At the vdW-DF level, Sr2LaRuO6 [R-3] (remark: doubtful: it includes the strain energy of another functional's geometry) shows a heat of formation of -2.7 eV atom⁻¹.
According to PBEsol, Co [Fm-3m] has a net magnetic moment μ of 1.6 μ_B/atom. Experiment gives it a saturation moment per atom of 1.7 μB (fcc, approximate value).
At the PBEsol level, SnSiO4 [I41/a] shows a static relative permittivity of 17.
At the revPBE level, Li2VNbO6 [R3] shows a hole eff. mass (directional harmonic avg.) of 2.133 m₀.
According to PBE+D3(BJ), In2TeSe [R3m] (remark: doubtful: the gap is so narrow that the bands may be crossed or inverted) has a calculated band gap of 0.1 eV.
According to TPSS, VFe2Be [Fm-3m] (lattice fixed to that of VFe2Al) (remark: doubtful) has a net magnetic moment μ of 0.2 μ_B/atom.
According to PBEsol, Fe3Co2Ni7 [Pmmm] has a DOS within ~0.4 eV of EF of 0.810 states/eV per atom, a near-EF spin polarization of -57.23 % and a largest on-site spin moment of 2.827 μB.
At the PBEsol level, EuSn3 [P4/mmm] shows a cell volume per atom of 26 A^3/atom.
At the MACE-MPA-0 (machine-learned potential) level, Zn2SnGeO6 [R3] shows a cell volume per atom of 11 A^3/atom.
According to r2SCAN+rVV10, LiMgAuSn [F-43m] has a DOS within ~0.2 eV of EF of 0.144 states/eV per atom.
According to PBE, Na6CS [P-6m2] has an a-axis length of 4.830 Å, a c lattice constant of 8.657 Å, a mass density of 1.728 g/cc and an avg. NN distance rNN of 2.670 Å.
According to PBEsol, KBiHf2O6 [Amm2] ((100) plane strained biaxially by -0.75%) has a CBM effective mass of 1.04 m₀.